Computed values

ClF3 adsorption complex on clean Ti(0001), coverage 0.84 per nm², reacted: split into Cl (on Ti) and 3 × F (on Ti), 3 Cl-F bonds opened; vdW-DF2 (remark: the same calculation in r2SCAN+rVV10 missed its lab check); adsorption energy of the reacted state relative to the gas-phase molecule (negative if exothermic): -18.27 eV
Hf(NEtMe)4 adsorbed on hydroxylated β-Ga2O3(010), with 5.8 terminal OH and 5.8 bridging OH per nm², coverage 0.49 per nm², reacted: HfC12H34N4 (with H2 from the surface, on O); ωB97M-V//r²SCAN+rVV10 (remark: not checked against measurements; other products may be lower); adsorption energy of the reacted state relative to the gas-phase molecule (negative if exothermic): -3.29 eV
F2 adsorbed on Si(111), with one CH3 on each top Si atom, coverage 0.87 per nm², reacted: split into CH3F (with CH3 from the surface, unbound) and F (on Si), 1 F-F bond opened; HSE06-D3//r²SCAN+rVV10 (remark: not checked against measurements); adsorption energy of the reacted state relative to the gas-phase molecule (negative if exothermic): -5.97 eV
SiH2Cl2 adsorbed at the bare (110) facet of IrO2, coverage 0.83 per nm², reacted: split into SiHCl (on Ir and O), H (on O) and Cl (on Ir), 1 Si-H and 1 Si-Cl bonds opened; vdW-DF2 (remark: the same calculation in r2SCAN+rVV10 missed its lab check; the thin slab distorts; other products may be lower); adsorption energy of the reacted state relative to the gas-phase molecule (negative if exothermic): -3.59 eV